DFT results

When the (Na_{Zn}–S_{O}) defect complex in wurtzite ZnO (#186) (in the q = +3 charge state) is calculated with r2SCAN (remark: such values missed their lab check), the initial-state O 1s binding-energy shift from the perfect crystal (mean over 2 atoms 1.5 Å from the defect's centre) is 2.54 eV, the initial-state O 1s binding-energy shift from the perfect crystal (one atom 2.5 Å from the defect's centre) is 0.08 eV, the initial-state O 1s binding-energy shift from the perfect crystal (one atom 3.3 Å from the defect's centre) is 0.82 eV, the initial-state O 1s binding-energy shift from the perfect crystal (one atom 4.0 Å from the defect's centre) is 1.64 eV and the initial-state O 1s binding-energy shift from the perfect crystal (mean over 2 atoms 4.1 Å from the defect's centre) is 1.33 eV. We ran r2SCAN on the (Ge_{Al}–V_{Al}) defect complex in α-Al2O3 (#167) (in the q = -2 charge state) (remark: such values missed their lab check) and found that its initial-state O 1s binding-energy shift from the perfect crystal (mean over 3 atoms 1.7 Å from the defect's centre) is -0.86 eV, its initial-state O 1s binding-energy shift from the perfect crystal (mean over 3 atoms 2.6 Å from the defect's centre) is -0.88 eV, its initial-state O 1s binding-energy shift from the perfect crystal (mean over 3 atoms 2.7 Å from the defect's centre) is -0.94 eV, its initial-state O 1s binding-energy shift from the perfect crystal (mean over 3 atoms 4.6 Å from the defect's centre) is -0.25 eV and its initial-state O 1s binding-energy shift from the perfect crystal (mean over 3 atoms 4.7 Å from the defect's centre) is -1.87 eV. We ran r2SCAN on Pt_{Zr} in monoclinic ZrO2 (#14) (in the q = -2 charge state) (remark: such values missed their lab check) and found that its initial-state O 1s binding-energy shift from the perfect crystal (mean over 3 atoms 2.0 Å from the defect's centre) is 0.01 eV, its initial-state O 1s binding-energy shift from the perfect crystal (one atom 2.1 Å from the defect's centre) is 0.21 eV, its initial-state O 1s binding-energy shift from the perfect crystal (one atom 3.0 Å from the defect's centre) is -0.85 eV, its initial-state O 1s binding-energy shift from the perfect crystal (one atom 3.1 Å from the defect's centre, the 3rd highest in value of 3 sorts there) is -1.01 eV, its initial-state O 1s binding-energy shift from the perfect crystal (one atom 3.1 Å from the defect's centre, the 2nd highest in value of 3 sorts there) is -0.80 eV and its initial-state O 1s binding-energy shift from the perfect crystal (one atom 3.1 Å from the defect's centre, the highest in value of 3 sorts there) is -0.29 eV. When Mg on Zn's site next to Si on Ga's site in InGaZnO4 (P2/m) (Ga and Zn ordered in rows, charge +1) is calculated with r2SCAN (remark: such values missed their lab check), the initial-state O 1s binding-energy shift from the perfect crystal (one atom 3.0 Å from the defect's centre) is -0.13 eV, the initial-state O 1s binding-energy shift from the perfect crystal (one atom 3.1 Å from the defect's centre) is 0.70 eV, the initial-state O 1s binding-energy shift from the perfect crystal (one atom 3.5 Å from the defect's centre) is -0.02 eV and the initial-state O 1s binding-energy shift from the perfect crystal (mean over 2 atoms 3.6 Å from the defect's centre) is 0.52 eV. We ran r2SCAN on the (Si_{Hf}–N_{i}) defect complex in m-HfO2 (in the q = +3 charge state) (remark: such values missed their lab check) and found that its initial-state O 1s binding-energy shift from the perfect crystal (one atom 3.5 Å from the defect's centre) is 0.72 eV and its initial-state O 1s binding-energy shift from the perfect crystal (one atom 3.9 Å from the defect's centre) is 0.49 eV. We ran r2SCAN on Al on Si's site in α-quartz SiO2 (P3221) (charge -1) (remark: such values missed their lab check) and found that its initial-state O 1s binding-energy shift from the perfect crystal (mean over 4 atoms 1.7 Å from the defect's centre) is -2.21 eV, its initial-state O 1s binding-energy shift from the perfect crystal (mean over 3 atoms 3.5 Å from the defect's centre) is -0.92 eV, its initial-state O 1s binding-energy shift from the perfect crystal (one atom 3.6 Å from the defect's centre, the lower in value of 2 sorts there) is -0.91 eV, its initial-state O 1s binding-energy shift from the perfect crystal (mean over 2 atoms 3.6 Å from the defect's centre, the higher in value of 2 sorts there) is -0.72 eV and its initial-state O 1s binding-energy shift from the perfect crystal (one atom 4.0 Å from the defect's centre) is -0.90 eV. When As on O's site in β-Ga2O3 (C2/m) (charge -1, on the O site with 3 Ga at 1.84 to 1.94 Å) is calculated with r2SCAN (remark: such values missed their lab check), the initial-state O 1s binding-energy shift from the perfect crystal (one atom 3.3 Å from the defect's centre) is -0.26 eV, the initial-state O 1s binding-energy shift from the perfect crystal (one atom 3.4 Å from the defect's centre) is -0.56 eV and the initial-state O 1s binding-energy shift from the perfect crystal (mean over 2 atoms 4.8 Å from the defect's centre) is -0.45 eV. When the (C_{O}–C_{O}) defect complex in ordered Hf0.5Zr0.5O2 (#7) (polar o-phase, Hf/Zr on alternating (001) planes, q = +2, at sites O (2 Hf at 2.04–2.13 Å, 1 Zr at 2.17 Å) and O (2 Hf at 2.04–2.14 Å, 1 Zr at 2.17 Å)) is calculated with r2SCAN (remark: such values missed their lab check), the initial-state O 1s binding-energy shift from the perfect crystal (one atom 2.5 Å from the defect's centre) is 0.30 eV, the initial-state O 1s binding-energy shift from the perfect crystal (one atom 2.6 Å from the defect's centre) is 0.29 eV, the initial-state O 1s binding-energy shift from the perfect crystal (one atom 2.7 Å from the defect's centre) is 0.27 eV, the initial-state O 1s binding-energy shift from the perfect crystal (one atom 2.8 Å from the defect's centre) is 0.62 eV, the initial-state O 1s binding-energy shift from the perfect crystal (one atom 3.0 Å from the defect's centre) is 0.30 eV and the initial-state O 1s binding-energy shift from the perfect crystal (one atom 3.4 Å from the defect's centre) is 0.41 eV. When the (Si_{In}–O_{i}) defect complex in bixbyite In2O3 (defect charge +1, In site with CN = 6, host d(In–O) = 2.13–2.23 Å) is calculated with r2SCAN (remark: such values missed their lab check), the initial-state O 1s binding-energy shift from the perfect crystal (one atom 2.5 Å from the defect's centre, the higher in value of 2 sorts there) is 0.67 eV, the initial-state O 1s binding-energy shift from the perfect crystal (one atom 3.4 Å from the defect's centre) is 0.33 eV, the initial-state O 1s binding-energy shift from the perfect crystal (one atom 3.8 Å from the defect's centre) is 0.27 eV and the initial-state O 1s binding-energy shift from the perfect crystal (one atom 3.9 Å from the defect's centre) is 0.29 eV. When Y on Ti's site in anatase TiO2 (I41/amd) (charge -1) is calculated with r2SCAN (remark: such values missed their lab check), the initial-state O 1s binding-energy shift from the perfect crystal (mean over 4 atoms 2.1 Å from the defect's centre) is -0.33 eV, the initial-state O 1s binding-energy shift from the perfect crystal (mean over 2 atoms 2.2 Å from the defect's centre) is -0.40 eV, the initial-state O 1s binding-energy shift from the perfect crystal (one atom 3.9 Å from the defect's centre) is -0.06 eV and the initial-state O 1s binding-energy shift from the perfect crystal (mean over 2 atoms 4.4 Å from the defect's centre) is -0.27 eV.